According to r2SCAN, Na₂Cs₂SeTe (P4mm) has a heat of formation of -1.27 eV/atom.
According to r²SCAN+D3(BJ)-ATM, Cu₂PS₄ (I4̄2m) (biaxial ε∥ = +1.2%, (001) plane) has a calculated Eg of 0.00 eV.
According to PET-OMat-S+D3(BJ) (machine-learned potential), Li₂KSb (R3m) has a V/N of 28.7 Å^3/atom.
According to HSE06, GaAlIn2NAs3 (Pmm2) has a heat of formation of -0.21 eV/atom.
According to SCAN0, YSc2InN4 (Pmm2) (+1% biaxial strain in the (010) plane) has a calculated minimum direct band gap of 2.793 eV.
According to MACE-MPA-0 (machine-learned potential), Zn₃BeSTe₃ (R3m) has a C44 of 20.35 GPa, a VRH Poisson's ratio of 0.297, a polycrystalline P-wave velocity of 4.035 km s⁻¹, a polycrystalline shear wave velocity of 2.169 km s⁻¹ and a Debye temperature (elastic) of 244.7 K.
At the PBEsol level, Ag₂LuYSr₂Se₆ (Cm) shows an electron band mass of 0.37 m_0.
According to MS-PBEl, MgCsSbBr₆ (P312) (remark: doubtful) has an electron band mass of 1.51 m_0.